Computed values

Within r2SCAN, Hf₃Co₂Zn₃ (P6̄2m) is found to have a lightness (L*) of 78, an a* (CIELAB colour) of 0.00, a colour coordinate b* of 1 and a CIELAB chroma of 1.

Within r2SCAN+U, V₂MoF₈ (C2/m) is found to have a largest sphere-integrated spin magnetic moment of 1.85 Bohr magnetons.

Within r2SCAN, LaAg2 (P6/mmm) is found to have an average QTAIM charge of La of 1.47 e and an average QTAIM charge of Ag of -0.74 e.

Within r2SCAN, Mn₆NiPdN₂ (P4/mmm) is found to have a real part of the relative permittivity at 633 nm of 3.3 and an imaginary part of the dielectric function at 633 nm of 18.

Within r2SCAN+U, Ti₂VO₅(OH) (P2₁/c) is found to have a magnitude of C_Q(H) of 0.258 MHz and a maximum hydrogen nuclear quadrupole resonance (NQR) frequency of 0.195 MHz.

Ca₂ScPt₇Ge₃ (I4̄m2) was studied in r2SCAN, where its reflectivity (450 nm) equals 52 %, its reflectivity (550 nm) equals 58 %, its reflectivity (633 nm) equals 58 % and its reflectivity (650 nm) equals 58 %.

Within r2SCAN, WNi₅Cu₂ (I4/mmm) is found to have a W 5d partial density of states at the Fermi level per eV per W atom of 0.96, a Ni 3d partial density of states at the Fermi level per eV per Ni atom of 0.72 and a Cu 3d partial density of states at the Fermi level per eV per Cu atom of 0.30.

Within r2SCAN+rVV10 shifted to the HSE06 gap, yttrium triiodide (YI₃) (R3̄) is found to have a refractive index at 589 nm (E ⊥ c) of 2.19 and a refractive index n_c at 589 nm of 2.16.

KCuNiSe₃ (P2₁/m) was studied in r2SCAN, where its net magnetic moment μ equals 0.04 μ_B/atom.

barium orthoborate (Ba₃(BO₃)₂) (C2/m) was studied in r2SCAN, where its Ba 5p orbital occupancy per atom equals 5.9, its occupied Ba 5p band center relative to the valence band maximum equals -10.91 eV, its B 2p orbital occupancy per atom equals 1.1, its occupied B 2p band center relative to the valence band maximum equals -3.82 eV, its O 2p orbital occupancy per atom equals 5.2 and its occupied O 2p band center relative to the valence band maximum equals -2.23 eV.

Within r2SCAN+U, SrLaCoFeO₆ (Cm) is found to have a net magnetic moment μ of 0.60 μ_B/atom.

Within r2SCAN+rVV10, CuCr(NH3)4O4 (C2/c) is found to have a heat of formation of -0.74 eV per atom.

Within r2SCAN, KNaZnH₄ (P2₁/m) is found to have a mean atomic volume of 14.3 Å³/atom.

Within HSE06, PaUTi₂O₈ (P1) is found to have a largest absolute integrated magnetization in any U atomic sphere of 1.66 Bohr magnetons and a largest absolute integrated magnetization in any Ti atomic sphere of 0.65 Bohr magnetons.

Within r2SCAN, Ca₂In₈Al (P4/mmm) is found to have an imaginary dielectric function ε_2 (interband only) at 0.5 eV of 161, an imaginary dielectric function ε_2 (interband only) at 0.75 eV of 81, an imaginary dielectric function ε_2 (interband only) at 1 eV of 50, an imaginary dielectric function ε_2 (interband only) at 1.25 eV of 36, an imaginary dielectric function ε_2 (interband only) at 1.5 eV of 30 and an imaginary dielectric function ε_2 (interband only) at 2 eV of 17.

Within r2SCAN+rVV10, Cs₂Sb₂Se₅ (P1̄) is found to have a heat of formation of -0.69 eV per atom.